cubic CdRh3B (Pm-3m)
functional: r2SCAN meta-GGA
fraction of the positive contribution to thermal expansion canceled by modes with negative Grüneisen parameters at room temperature (r2SCAN): 0.00 %
direction-averaged CLTE at room temperature (full QHA with r2SCAN): 10.2 ppm/°C
thermally induced film stress on silicon per unit temperature difference (from the r2SCAN expansion coefficient): 2.43 MPa/K

rhombohedral CrF3 (R-3c)
functional: r2SCAN meta-GGA
magnetization M: 0.00 μB/atom

cubic Co20Mn3B6 (Fm-3m)
functional: r2SCAN, quasi-harmonic to first order
average linear CTE at room temperature (r2SCAN): 12.8 ppm/°C
r²SCAN mean coefficient of linear thermal expansion (CLTE) between 300 and 1000 K: 14.4 ppm/°C
r2SCAN-calculated mean Grüneisen constant at room temperature: 2.09
αV BT (300 K, r²SCAN): 7.70 MPa/K

ScV2O6 (P21/c)
functional: r2SCAN+U
density: 4.35 g/cm³
energy relative to the most stable decomposition products: 31 meV atom⁻¹

Tl2Sc3Te6 (C2/m)
functional: r2SCAN meta-GGA
phonon-limited resistivity at room temperature along the most conductive direction (r2SCAN): 45.82 micro-ohm cm

rhombohedral BeNi3Sc2(11-23) surface (R-3m), ISPIN = 1
functional: r2SCAN meta-GGA
E_surf: 1.86 J/m^2

rhombohedral Al2Fe8Si (R-3m)
functional: r2SCAN meta-GGA
calculated energy band gap: 0.00 eV

orthorhombic Ga3LaSr (Cmcm)
functional: r2SCAN meta-GGA
spread of the SC gap Δ(k) over the FS (r2SCAN, incl. any SOC correction): 36 %
clean-limit London penetration depth (r2SCAN, with any spin-orbit correction): 91 nm
ξ0 (clean limit, r2SCAN + any SOC correction): 347 nm
λep⟨(ħω)²⟩ in r²SCAN, including any correction for spin–orbit coupling: 83 meV²
ω_log (r2SCAN, with any SOC correction): 11.1 meV